An O atom (bonded to 1 In and 2 Ga; 3.36 Å from the defect) at interstitial H (charge -1; as a hydroxyl; nearest metals Ga at 2.3 Å, In at 2.6 Å, Zn at 3.0 Å, Ga at 3.1 Å and In at 3.1 Å) in amorphous InGaZnO4 with a low mass density of 4.75 g cm⁻³ was studied in HSE06 on r2SCAN geometries (remark: such values missed their lab check; a learned potential made the glass; metals trap two of the electrons, and in HSE06 such forms are almost never as stable as charge +1), where its ¹⁷O quadrupole coupling constant (C_Q) equals 5.56 MHz.